{"formula": "TaBa₂O₄", "sg": "I4/mmm", "case": "at 4 GPa", "xc": "DFT (PBEsol)", "volume [Å³ per atom]": 15.2}
{"formula": "Sc6Sn2N", "sg": "Fm-3m", "xc": "DFT (PBEsol)", "density of states within about 0.2 eV of the Fermi level [states/eV per atom]": 1.049, "shear modulus (Hill average) [GPa]": 44.35, "Young's modulus (Hill average) [GPa]": 113.8, "elastic constant C11 [GPa]": 126.0, "elastic constant C12 [GPa]": 67.74, "elastic constant C44 [GPa]": 58.82}